Computed values

We ran DFT-LDA on Tl2NiSnTe4 (I-42m) and found that its net magnetic moment μ is 0.0 μ_B/atom.
We ran revPBE on Cu1 Rh1 (P-6m2) (ε_biax = +1% in the (0001) plane) (remark: doubtful) and found that its net magnetic moment μ is 0.2 μ_B/atom.
When Au2 Cd1 Pr1 (Fm-3m) is calculated with GGA-PBEsol (remark: not the ground state), the net magnetic moment μ is 0.6 μ_B/atom.
We ran DFT-LDA on HfMoTiO6 (P3m1) and found that its net magnetic moment μ is 0.2 μ_B/atom.
We ran GGA-PBEsol on tetragonal Ba2CoSi2O7 (shear strain of +1.5% between the [110] and [001] directions) and found that its net magnetic moment μ is 0.2 μ_B/atom.
When Mn6MgInC2 (Fm-3m) (spins alternating (111) planes) is calculated with DFT-LDA, the net magnetic moment μ is 0.1 μ_B/atom.
We ran GGA-PBE on Ru5Co (P-3m1) (+3% biaxial strain in the (0001) plane, other dimensions held) and found that its net magnetic moment μ is 0.2 μ_B/atom.
We ran r2SCAN meta-GGA on Sr4V2BiO9 (Cm) and found that its net magnetic moment μ is 0.2 μ_B/atom.
We ran r2SCAN meta-GGA on Cs3 Cu1 F5 (P4/mbm) and found that its net magnetic moment μ is 0.1 μ_B/atom.
We ran r2SCAN meta-GGA on B2 Mn1 O6 Sr2 (P2_1/c) and found that its net magnetic moment μ is 0.0 μ_B/atom.
When Fe1 Mo1 Ni2 (Pmmm) (ε_biax = +1% in the (001) plane) is calculated with GGA-PBEsol, the net magnetic moment μ is 0.0 μ_B/atom.
We ran r²SCAN+rVV10 on Se7 Te1 V3 W1 (P3m1) (in the unit cell of WMo3Se7Te) and found that its net magnetic moment μ is 0.2 μ_B/atom.